Calculated properties

zinc-blende Si₀.₅Ge₀.₅, phosphorus–boron complex (P_Ge–B_Ge), an ordered alloy, charge 0, atom: P with 4 Si at 2.34 to 2.42 Å, part of the defect by r2SCAN ΔSCF (remark: such values missed their lab check, which had only other elements; one k-point can split like atoms by about 0.3 eV) → core-level P 2p binding-energy shift (relative to P on Ge's site at charge +1) -0.34 eV, initial-state part of the P 2p shift (relative to P on Ge's site at charge +1) -0.32 eV, final-state (screening) part of the P 2p shift (relative to P on Ge's site at charge +1) -0.02 eV
alpha-quartz silica (space group P3₂21, no. 154), carbon atom occupying a silicon lattice site (C_Si), charge +1, spin 1/2, about C1 symmetry, nucleus: Si with 4 O at 1.61 to 1.62 Å, 4.15 Å from the atom with the most spin by HSE06 (remark: the isotropic part lacks core polarization) → isotropic ²⁹Si hyperfine coupling a -0.81 MHz, axial ²⁹Si hyperfine coupling b (A∥ = a + 2b) -0.35 MHz
amorphous InZnO_x (In/Zn = 2/1), In atom (bonded to 6 O; 2.68 Å from the defect) at interstitial H (charge +1; as a hydroxyl; nearest metals Zn at 2.4 Å, In at 2.7 Å, In at 2.7 Å, Zn at 2.8 Å and In at 2.9 Å) by r²SCAN (remark: such values missed their lab check, which had only other elements; a learned potential made the glass; includes a lasting rearrangement of the glass) → quadrupole coupling C_Q of ¹¹⁵In 140 MHz, field-gradient asymmetry η 0.41
P21/c monoclinic HfO₂ with 12.5% Y and 6.25% Ge cation-site substitution and 3.12% compensating O-site vacancies, zero pressure, one Hf₂₆Y₄Ge₂O₆₂ SQS by PBEsol (remark: not checked against measurements) → shortest edge of the pseudocubic cell 5.151 Å, middle edge of the pseudocubic cell 5.175 Å, longest edge of the pseudocubic cell 5.281 Å
a-InGaZnO₄ at a low density of 5.53 g/cm³, In atom (bonded to 5 O; to 6 O without the defect; 2.55 Å from the defect) at interstitial H (charge +1; as a hydroxyl; nearest metals Zn at 2.3 Å, Zn at 2.4 Å, In at 2.5 Å, Ga at 2.7 Å and Ga at 3.4 Å) by LAK on r2SCAN geometries (remark: such values missed their lab check, which had only other elements; a learned potential made the glass) → quadrupole coupling C_Q of ¹¹⁵In 101 MHz
β-Si₃N₄(0001) surface with 6.0 NH₂ and 6.0 NH groups per nm², Si atom (in Cl4H2NSi2; bonded to 3 Cl and Si) of the adsorbed product of the step N-Si(SiCl3)Cl2* + NH3 → N-Si(SiCl3)Cl(NH2)* + HCl (earlier: Si2Cl6 binds at N-H and loses Cl as HCl; SiCl3 = trichlorosilyl), at a coverage of 0.67/nm² by HSE06 ΔSCF on r2SCAN+rVV10 geometries (remark: its lab check passed, but had no case like this; the product may have lower forms) → core-level Si 2p3/2 binding energy (from the vacuum level of the adsorbate-free surface, calibrated to one measured line) 107.08 eV, core-level Si 2p3/2 binding-energy shift (relative to the substrate's own line) 2.41 eV
amorphous InZnO_x (In/Zn = 1/1), O atom (bonded to 3 In and 1 Zn at 1.96 to 2.59 Å), quenched sample no. 2, free of defects by r2SCAN with semicore states (remark: such values missed their lab check; a learned potential made the glass; the sign means little, as η is near 1) → quadrupole coupling C_Q of ¹⁷O 2.46 MHz
neutral hydrolysis of the Si–H bond of SiGe in aqueous media (cluster model: Si(GeH₃)(SiH₃)₂–H), in neat water with 3 additional explicit waters, associative route by ωB97M-V/C-PCM//B3LYP-D4 (remark: this method missed its lab check; the change with temperature is unreliable) → log10 of the Eyring rate per bond in s⁻¹ (80 °C, in pure water) -10.5, log10 of the Eyring rate per bond in s⁻¹ (160 °C, in pure water) -7.8